First-principles data

1. orthorhombic Lu₂Ni₂Al [Immm]: r2SCAN+rVV10 theoretical density 9.50 g/cm³, formation energy with respect to competing phases -22 meV atom⁻¹, cohesive energy of the solid 5.13 eV/atom, N(E_F) 0.52 per eV per atom
2. monoclinic RaV₄O₈ [C2/m]: r2SCAN+U theoretical density 4.75 g/cm³, formation energy with respect to competing phases 91 meV atom⁻¹
3. half-Heusler ZrRuTe: DFT-r2SCAN theoretical density 8.53 g/cm³, formation energy with respect to competing phases -53 meV atom⁻¹, cohesive energy of the solid 5.58 eV/atom
4. hexagonal GdYO₂ [P6₃/mmc]: DFT-r2SCAN theoretical density 6.30 g/cm³, formation energy with respect to competing phases 98 meV atom⁻¹, cohesive energy of the solid 6.55 eV/atom, N(E_F) 0.07 per eV per atom
5. tetradymite (Bi₁₄Te₁₃S₈) [R3̄]: r2SCAN+rVV10 theoretical density 7.23 g/cm³, formation energy with respect to competing phases 17 meV atom⁻¹, cohesive energy of the solid 2.98 eV/atom
6. β-SrNH: DFT-r2SCAN theoretical density 4.10 g/cm³, formation energy with respect to competing phases -120 meV atom⁻¹, cohesive energy of the solid 3.79 eV/atom
7. tetragonal GdNi₂P₂ [I4/mmm]: DFT-r2SCAN theoretical density 7.91 g/cm³, formation energy with respect to competing phases -15 meV atom⁻¹, cohesive energy of the solid 5.09 eV/atom, N(E_F) 0.31 per eV per atom
8. tetragonal Sc₂Au₂Sn [P4/mbm]: r2SCAN+rVV10 theoretical density 9.96 g/cm³, formation energy with respect to competing phases 38 meV atom⁻¹, cohesive energy of the solid 4.72 eV/atom, N(E_F) 0.34 per eV per atom
9. trigonal ZrGe₂O₆ [P3̄1m]: DFT-r2SCAN theoretical density 5.85 g/cm³, formation energy with respect to competing phases 32 meV atom⁻¹, cohesive energy of the solid 5.80 eV/atom
10. tetragonal NaNi₄₇Cu₁₆ [I4/mmm]: DFT-r2SCAN theoretical density 9.13 g/cm³, formation energy with respect to competing phases 87 meV atom⁻¹, cohesive energy of the solid 4.32 eV/atom, N(E_F) 0.81 per eV per atom
11. orthorhombic Dy₃Cd₅ [Cmmm]: DFT-r2SCAN theoretical density 8.91 g/cm³, formation energy with respect to competing phases 39 meV atom⁻¹, N(E_F) 0.40 per eV per atom
12. orthorhombic InTaO₄ [Cmmm]: DFT-r2SCAN theoretical density 8.06 g/cm³, formation energy with respect to competing phases 52 meV atom⁻¹, cohesive energy of the solid 6.20 eV/atom
13. rhombohedral CrMoF₆ [R3̄]: r2SCAN+U theoretical density 4.23 g/cm³, formation energy with respect to competing phases -6 meV atom⁻¹
14. orthorhombic WMoB [Fmmm]: DFT-r2SCAN theoretical density 13.18 g/cm³, formation energy with respect to competing phases 49 meV atom⁻¹, cohesive energy of the solid 6.90 eV/atom, N(E_F) 0.61 per eV per atom
15. In2BiP [I-42d]: HSE06+D3 theoretical density 6.52 g/cm³, formation energy with respect to competing phases 69 meV atom⁻¹
16. orthorhombic SrLaPt [Pmmn]: DFT-r2SCAN theoretical density 6.23 g/cm³, formation energy with respect to competing phases 7 meV atom⁻¹, cohesive energy of the solid 4.65 eV/atom, N(E_F) 0.74 per eV per atom
17. TiAl3-type Pd₃Tl [I4/mmm]: DFT-r2SCAN theoretical density 13.16 g/cm³, formation energy with respect to competing phases 6 meV atom⁻¹, cohesive energy of the solid 3.84 eV/atom, N(E_F) 0.33 per eV per atom
18. trigonal NaCaAlF₆ [P3̄1c]: DFT-r2SCAN theoretical density 2.98 g/cm³, formation energy with respect to competing phases 14 meV atom⁻¹, cohesive energy of the solid 5.15 eV/atom
19. tetragonal Mn₃Ga₂Al₂ [I4/mmm]: DFT-r2SCAN theoretical density 5.95 g/cm³, formation energy with respect to competing phases 65 meV atom⁻¹, cohesive energy of the solid 3.42 eV/atom, N(E_F) 0.34 per eV per atom
20. cubic U₃Fe₆Ge₂ [Im3̄m]: DFT-r2SCAN theoretical density 11.40 g/cm³, formation energy with respect to competing phases 25 meV atom⁻¹, cohesive energy of the solid 4.89 eV/atom, N(E_F) 0.99 per eV per atom
21. CdZn4Te5 [I-4]: DFT-r2SCAN theoretical density 5.64 g/cm³, formation energy with respect to competing phases 4 meV atom⁻¹, cohesive energy of the solid 2.39 eV/atom
22. monoclinic NaV₃O₈ [P2₁/m]: DFT-r2SCAN theoretical density 3.38 g/cm³, formation energy with respect to competing phases -12 meV atom⁻¹, cohesive energy of the solid 5.65 eV/atom
23. orthorhombic V₂RuGe [Ama2]: DFT-r2SCAN theoretical density 8.62 g/cm³, formation energy with respect to competing phases 14 meV atom⁻¹, cohesive energy of the solid 5.32 eV/atom, N(E_F) 0.56 per eV per atom
24. cubic ZrTi [Pm3̄m], nonmagnetic calculation: r2SCAN+rVV10 theoretical density 5.83 g/cm³, cohesive energy of the solid 5.28 eV/atom, N(E_F) 2.051 per eV per atom